First-principles data

crystal	space group	method	result
Hf2Ti3Si4	P2_1/c	r2SCAN, harmonic	lowest optical phonon at Γ (negative if imaginary) by r2SCAN 111 cm⁻¹; highest phonon at Γ without the LO shift by r2SCAN 461 cm⁻¹; lowest phonon among the waves that double the cell (negative if imaginary) by r2SCAN 84 cm⁻¹; most imaginary phonon (negative, or 0 if there is none) by r2SCAN 0 cm⁻¹; top of the phonon spectrum by r2SCAN 461 cm⁻¹; mean phonon frequency by r2SCAN 262 cm⁻¹
Ca2Pd4As3	I-4m2	r2SCAN, harmonic	lowest optical phonon at Γ (negative if imaginary) by r2SCAN 50 cm⁻¹; highest phonon at Γ without the LO shift by r2SCAN 277 cm⁻¹; lowest phonon among the waves that double the cell (negative if imaginary) by r2SCAN 25 cm⁻¹; most imaginary phonon (negative, or 0 if there is none) by r2SCAN 0 cm⁻¹; top of the phonon spectrum by r2SCAN 277 cm⁻¹; mean phonon frequency by r2SCAN 142 cm⁻¹
Ag2InBSe4	I-4	r2SCAN, harmonic	lowest optical phonon at Γ (negative if imaginary) by r2SCAN 19 cm⁻¹; highest phonon at Γ without the LO shift by r2SCAN 530 cm⁻¹; lowest phonon among the waves that double the cell (negative if imaginary) by r2SCAN 24 cm⁻¹; most imaginary phonon (negative, or 0 if there is none) by r2SCAN 0 cm⁻¹; top of the phonon spectrum by r2SCAN 559 cm⁻¹; mean phonon frequency by r2SCAN 176 cm⁻¹
KAg2NbSe4	Ama2	r2SCAN+rVV10, harmonic	lowest optical phonon at Γ (negative if imaginary) by r2SCAN 14 cm⁻¹; highest phonon at Γ without the LO shift by r2SCAN 316 cm⁻¹; lowest phonon among the waves that double the cell (negative if imaginary) by r2SCAN -25 cm⁻¹; most imaginary phonon (negative, or 0 if there is none) by r2SCAN -25 cm⁻¹; top of the phonon spectrum by r2SCAN 321 cm⁻¹
Ag4Cd3Al	P4/mmm	r2SCAN, harmonic	lowest optical phonon at Γ (negative if imaginary) by r2SCAN 45 cm⁻¹; highest phonon at Γ without the LO shift by r2SCAN 232 cm⁻¹; lowest phonon among the waves that double the cell (negative if imaginary) by r2SCAN 25 cm⁻¹; most imaginary phonon (negative, or 0 if there is none) by r2SCAN 0 cm⁻¹; top of the phonon spectrum by r2SCAN 271 cm⁻¹; mean phonon frequency by r2SCAN 108 cm⁻¹
BaPt3In2	P6/mmm	r2SCAN, harmonic	lowest optical phonon at Γ (negative if imaginary) by r2SCAN -29 cm⁻¹; highest phonon at Γ without the LO shift by r2SCAN 201 cm⁻¹; lowest phonon among the waves that double the cell (negative if imaginary) by r2SCAN -23 cm⁻¹; most imaginary phonon (negative, or 0 if there is none) by r2SCAN -29 cm⁻¹; top of the phonon spectrum by r2SCAN 213 cm⁻¹